DFT results

Q: What does HSE06 hybrid DFT give for famatinite-type Cu3AsSe4 (+1.6% [001] uniaxial strain, lateral dimensions fixed) (remark: doubtful)?
A: The calculated band gap is 0.36 eV.
When unstrained Cu3AsSe4 (I-42m) is measured, the band gap is 0.88 eV (298 K).

Q: What does SevenNet-0 (machine-learned potential) give for La4P3Se (I4/mmm) (remark: without LO-TO splitting)?
A: The top optical phonon is 246 cm⁻¹.

Task: estimate the RPA@r²SCAN result for TiNb3 (Fm-3m).
Answer: energy of formation 0.04 eV per atom

Q: What does DFT (PBEsol) give for TiNi2Si2 (I4/mmm)?
A: The volume is 12.6 Å³ per atom.

Task: estimate the PET-OMAD-S (machine-learned potential) result for Li2GeMoN4 (I-4) (-1% biaxial strain in the (001) plane).
Answer: volume 11.6 Å³ per atom

Q: What does DFT (PBEsol) give for ZrNbMoN3 (P6322)?
A: The energy of formation is -1.11 eV per atom.

Q: What does r²SCAN+SOC give for WTi3C4 (I4/mmm)?
A: The density of states within about 0.2 eV of the Fermi level is 0.283 states/eV per atom.

Q: What does DFT-LDA give for CGeSi4 (Imm2)?
A: The density of states within about 0.2 eV of the Fermi level is 0.074 states/eV per atom.